Simulation summary

Compound, Space group, Case, Method, Workfunction [eV]
Ge2 Te3, "R-3m, No. 166", "(11-20) facet, 4.1 Å film", LDA, 5.19
rock-salt ThC, Fm-3m, "(001) surface, 13.2 Å film", r2SCAN+SOC, 2.73
Ir1 Rh2, "I41/amd, No. 141", "(001) facet, 17.1 Å film", HSE06, 5.51
Ba2 Ir1 O6, "Fm-3m, No. 225", "(110) facet, 5.7 Å film", r²SCAN, 5.21
C3 Mo1 Ti3, "Cmcm, No. 63", "(001) facet, 4.3 Å film", LDA, 4.27
WMo, Amm2, "(010) surface, 8.9 Å film", r²SCAN, 4.78
Pd2AuCu3, P4/mmm, "(110) surface, 6.4 Å film", PBEsol, 5.17
Mg2Pd3Zn, P4/mmm, "(101) surface, 11.4 Å film", v2-sregTM, 3.83
Ti3 W4, "Fmm2, No. 42", "(100) facet, 7.9 Å film", r²SCAN, 3.79
Pd2Au3Sn2, C2/m, "(010) surface, 5.2 Å film", HSE06, 4.65
NiCu3, I4/mmm, "(100) surface, 7.1 Å film", HSE06, 4.48
NiCu, Pnma, "(100) surface, 10.5 Å film", PBEsol, 4.93
Ti3FeRh2, P4/mmm, "(110) surface, 6.2 Å film", HISS, 4.47
YZrP2, R-3m, "(11-20) surface, 13.3 Å film", r2SCAN+SOC, 3.54
WSi2C3, Imm2, "(010) surface, 9.6 Å film", HISS, 5.48
Mo1 Ni2 Ti3, "P4/mmm, No. 123", "(110) facet, 4.4 Å film", r2SCAN+rVV10, 4.30
Ba3CaMg2, P4/mmm, "(101) surface, 8.2 Å film", LDA, 2.75
TiB (titanium monoboride), "Cmcm, No. 63", "(100) facet, 9.8 Å film", HSE06, 3.83
Ge2 Ru3 V2, "R3m, No. 160", "(11-20) facet, 8.3 Å film", PBEsol, 4.60
CeNi2Si2, I4/mmm, "(100) surface, 4.0 Å film", PBEsol, 4.07
Au1 In1 Pd3, "Cmcm, No. 63", "(100) facet, 4.6 Å film", PBEsol, 5.10
Cu1 Pt1 Sb1, "F-43m, No. 216", "(110) facet, 8.6 Å film", r²SCAN, 4.93
B4 Hf1 Ta1, "P6/mmm, No. 191", "(11-20) facet, 9.3 Å film", rMS-RPBEl, 4.65
Ag1 Co1 Ti4, "P4/mmm, No. 123", "(110) facet, 8.3 Å film", r2SCAN+rVV10, 3.94